Computed values

Hg3S2Te (space group Imm2); Stillinger-Weber (force field); lowest optical phonon frequency at Γ (imaginary shown as negative): 52.67 cm⁻¹
Hg$_2$Cd$_4$S$_3$TeSe$_2$ (space group No. 8), -3.6% biaxial strain in the (001) plane, other dimensions held; r2SCAN; mean nearest-neighbour distance: 2.524 Å; shortest center-to-vertex distance in the Te coordination polyhedron: 2.721 Å; maximum distance from Te to its first-shell neighbors: 2.758 Å
PtAgRbF$_6$ (space group No. 149); r2SCAN (remark: doubtful: two programs disagree under PBEsol); lattice constant c: 5.544 Å
Mo$_2$SeTe$_3$ (space group No. 6); rVV10 (remark: without LO-TO splitting); top zone-centre optical mode: 292 cm⁻¹
monoclinic wolframite-type WCuO$_4$ (space group No. 13), +1% biaxial strain in the (010) plane; HSE06 (remark: not the ground state); magnetization M: 0.17 μ_B/atom
LiIrSe₂ (space group R3̄m, rhombohedral), +3% isotropic strain within the (112̄0) plane; PET-OMAD-S (machine-learned potential); volume: 18.7 Å3/atom
AlGa$_2$Ti (space group No. 139); HSE06; elastic tensor component C$_{13}$: 51.77 GPa; elastic tensor component C$_{33}$: 216.6 GPa; elastic tensor component C$_{44}$: 88.10 GPa; ν (Hill average): 0.191; longitudinal sound speed in the polycrystalline material: 6.328 km s⁻¹; isotropic aggregate V$_S$: 3.913 km s⁻¹
Zn$_3$Si (space group No. 194); PBEsol; mean density of states in a window of roughly ±0.2 eV centred on E$_F$: 0.364 states/eV per atom
V2GeN (space group P63/mmc); HSE06; B$_0$: 196 GPa
VFeCoGa (space group F-43m), +0.8% biaxial strain in the (001) plane; SCAN (remark: doubtful); mean density of states in a window of roughly ±0.2 eV centred on E$_F$: 0.522 states/eV per atom; mean Fermi speed: 2.110 10⁵ m/s; spin polarization around the Fermi energy: 77.78 %; maximum local spin moment: 0.969 Bohr magnetons
Ir10CoNi (space group I4/mmm); r2SCAN; lattice constant a: 3.832 Å; lattice constant c: 22.39 Å; mass per unit volume: 20.60 g/cm^3; mean nearest-neighbour distance: 2.654 Å
PbTi$_5$ (space group No. 10); PBEsol (remark: doubtful: it relaxed to a cell whose proportions differ from the given one's by over 8%); volume: 17.7 Å3/atom